Simulation summary

crystal	space group	case	functional	remark	work function Φ [eV]
Ti₆GeSi₂ (101̄0)	P6̄2m	11.9 Å film	SG4	-	3.89
VCr₈ (110)	I4/mmm	12.0 Å film	HSE12s	-	4.74
AuCu₂Zn (110)	Pmmm	17.4 Å film	r²SCAN+SOC	-	4.94
HfTiMoCo	F-43m	(110) surface, 8.8 Å film	r2SCAN	-	4.32
PdAg (112̄0)	P6̄m2	8.4 Å film	r2SCAN	-	4.49
Fe₅Co₃PdNi (110)	P4mm	3.8 Å film	r2SCAN	-	4.71
CoPtSe4	-	Al substituting for Co in a sheet, 1 in 6	HSEsol	-	6.10
H₂V₂O₅ (100)	C2/m	17.9 Å film	HSE06	-	6.63
Sr₂Ca₂SbBiO (100)	I4mm	7.1 Å film	PBEsol	-	3.31
YCu₄As₂ (100)	P4₂/mnm	7.3 Å film	PBEsol	-	4.66
TiMoReS₆	-	neutral molybdenum on the sulfur site (next to 2 Mo and 1 Ti) in a sheet, 27-atom cell	r²SCAN+SOC	doubtful	5.03
CaLa₂Ir (112̄0)	R3̄m	6.2 Å film	HSE06	-	2.80
beta-PtO2	Pnnm	(001) surface, 6.3 Å film	r2SCAN	-	5.76
VCo₃	-	(0001) film, about 14 Å thick, with Ru for the outermost Co	optB88-vdW	-	5.20
In₂Sn₅ (100)	Immm	5.0 Å film	PBEsol	-	4.07
Au₂In₆Sn (101̄0)	P3̄m1	8.0 Å film	r2SCAN	-	4.10